First-principles data

Formula; Case; Theory; Remark; Result
Bi-doped SiGe (F-43m, 7.3×10²⁰ cm⁻³, 3.12% of Ge sites substituted); ordered alloy, periodic array of neutral dopants, at the undoped r2SCAN lattice, site symmetry -43m; r2SCAN meta-GGA; not checked against measurements; "mean nearest-neighbour distance of bismuth 2.631 Å; magnitude of the Bi off-centring from the lattice site 0.00 Å; average distance from the original host atom to its nearest neighbors before substitution 2.402 Å"
Fd-3m silicon host with bismuth impurities at 3.12% occupancy of the Si site (1.5×10²¹ cm⁻³); periodic array of neutral dopants, at the undoped r2SCAN lattice, site symmetry -43m; r2SCAN meta-GGA; not checked against measurements; "mean nearest-neighbour distance of bismuth 2.626 Å; magnitude of the Bi off-centring from the lattice site 0.00 Å; average distance from the original host atom to its nearest neighbors before substitution 2.357 Å"
Bi-doped InP (F-43m, 6.1×10²⁰ cm⁻³, 3.12% of P sites substituted); periodic array of neutral dopants, at the undoped r2SCAN+rVV10 lattice, site symmetry -43m; r2SCAN meta-GGA; not checked against measurements; "mean nearest-neighbour distance of bismuth 2.784 Å; magnitude of the Bi off-centring from the lattice site 0.00 Å; average distance from the original host atom to its nearest neighbors before substitution 2.549 Å"
3C-SiC (F-43m) with Bi on 0.926% of the Si sites (4.5×10²⁰ cm⁻³); periodic array of neutral dopants, at the undoped r2SCAN lattice, site symmetry -43m; r2SCAN meta-GGA; not checked against measurements; "mean nearest-neighbour distance of bismuth 2.141 Å; magnitude of the Bi off-centring from the lattice site 0.00 Å; average distance from the original host atom to its nearest neighbors before substitution 1.887 Å"
crystalline Si₃Ge (P-4m2) with 2.5×10²⁰ cm⁻³ of Bi impurities at 0.694% Si-site occupancy; ordered alloy, periodic array of neutral dopants, site beside 2 Si and 2 Ge, at the undoped r2SCAN lattice, site symmetry mm2; r2SCAN meta-GGA; "not checked against measurements; another form is close in energy, and other methods may prefer it"; "mean nearest-neighbour distance of bismuth 2.651 Å; min. NN distance of Bi 2.631 Å; maximum nearest-neighbor (NN) distance d_max of Bi 2.671 Å; magnitude of the Bi off-centring from the lattice site 0.01 Å; average distance from the original host atom to its nearest neighbors before substitution 2.379 Å"
4H-SiC:Bi (P63mc, [Bi] = 3.0×10²¹ cm⁻³, 6.25% of C sites); periodic array of neutral dopants, site beside 4 Si (hexagonal), at the undoped r2SCAN lattice, site symmetry 3m; r2SCAN meta-GGA; "not checked against measurements; another form is close in energy, and other methods may prefer it"; "mean nearest-neighbour distance of bismuth 2.363 Å; min. NN distance of Bi 2.344 Å; maximum nearest-neighbor (NN) distance d_max of Bi 2.369 Å; magnitude of the Bi off-centring from the lattice site 0.04 Å; supercell magnetic moment per dopant atom 0.51 μB; average distance from the original host atom to its nearest neighbors before substitution 1.886 Å"
cubic SiC (3C, F-43m) with 3.12% of the carbon atoms replaced by bismuth (1.5×10²¹ cm⁻³); periodic array of neutral dopants, at the undoped r2SCAN lattice, site symmetry -43m; r2SCAN meta-GGA; not checked against measurements; "mean nearest-neighbour distance of bismuth 2.344 Å; magnitude of the Bi off-centring from the lattice site 0.00 Å; average distance from the original host atom to its nearest neighbors before substitution 1.887 Å"
Bi-doped SiGe (F-43m, 2.2×10²⁰ cm⁻³, 0.926% of Si sites substituted); ordered alloy, periodic array of neutral dopants, at the undoped r2SCAN lattice, site symmetry -43m; r2SCAN meta-GGA; not checked against measurements; "mean nearest-neighbour distance of bismuth 2.681 Å; magnitude of the Bi off-centring from the lattice site 0.00 Å; average distance from the original host atom to its nearest neighbors before substitution 2.402 Å"